a Mg3Ta/a-HfSiO4 stack was studied in DFT (r2SCAN) (remark: a learned potential made the glass; this method failed a lab check: effective work function on HfO₂), where its effective work function equals 3.65 eV.
an AuTi/a-HfO2 stack was studied in DFT (r2SCAN) (remark: a learned potential made the glass; this method failed a lab check: effective work function on HfO₂), where its effective work function equals 3.65 eV.
Within DFT (r2SCAN), a LuTa/a-Al2O3 stack (remark: a learned potential made the glass; this method failed a lab check: effective work function on HfO₂) is found to have an effective work function of 3.56 eV.
Within DFT (r2SCAN), BaLa on amorphous Al2O3 (remark: a learned potential made the glass; this method failed a lab check: effective work function on HfO₂) is found to have an effective work function of 3.23 eV.
Within DFT (r2SCAN), a Ti3Pt/a-Al2O3 stack (remark: a learned potential made the glass; this method failed a lab check: effective work function on HfO₂) is found to have an effective work function of 3.80 eV.
an Al3Be/a-HfO2 stack was studied in DFT (r2SCAN) (remark: a learned potential made the glass; this method failed a lab check: effective work function on HfO₂), where its effective work function equals 3.39 eV.
Within DFT (r2SCAN), a CoSc/a-Al2O3 stack (remark: a learned potential made the glass; this method failed a lab check: effective work function on HfO₂) is found to have an effective work function of 3.45 eV.
a Ti3Cu/a-SiO2 stack was studied in DFT (r2SCAN) (remark: a learned potential made the glass), where its effective work function equals 3.87 eV, its work function of the parted electrode equals 3.58 eV and its unrelaxed work of separation equals 2.45 J/m².
an AuZr/a-HfO2 stack was studied in DFT (r2SCAN) (remark: a learned potential made the glass; this method failed a lab check: effective work function on HfO₂), where its effective work function equals 3.62 eV.
CdLu on amorphous Al2O3 was studied in DFT (r2SCAN) (remark: a learned potential made the glass; this method failed a lab check: effective work function on HfO₂), where its effective work function equals 3.43 eV.
a TiSi/a-Al2O3 stack was studied in DFT (r2SCAN) (remark: a learned potential made the glass; this method failed a lab check: effective work function on HfO₂), where its effective work function equals 3.85 eV.
a Zn/a-Al2O3 stack was studied in DFT (r2SCAN) (remark: a learned potential made the glass; this method failed a lab check: effective work function on HfO₂), where its effective work function equals 3.90 eV.